Simulation summary

rutile GeO2 (P42/mnm), (001) surface, 5.8 Å film by PBE → CBM depth below vacuum 5.80 eV
CdMnSSe (R3m), neutral S vacancy, 32-atom cell by PBEsol → density of states within about 0.4 eV of the Fermi energy 0.267 states/eV per atom, M_tot per cell 0.026 Bohr magnetons, maximum spin magnetic moment on a single atom 4.150 Bohr magnetons